Computed values

Q: What does DFT (PBE) give for Bi$_{3}$P (bismuth phosphide) (Cm, #8)?
A: The mean distance from the P site to its 3 nearest neighbours is 2.767 Å.

Task: estimate the r2SCAN meta-GGA result for Ge1 P8 Si5 (Pm, #6).
Answer: mean distance from the P site to its 3 nearest neighbours 2.259 Å

Q: What does DFT (PBEsol) give for Br2 Mn1 P2 V1 (Pm, #6)?
A: The mean distance from the P site to its 3 nearest neighbours is 2.274 Å.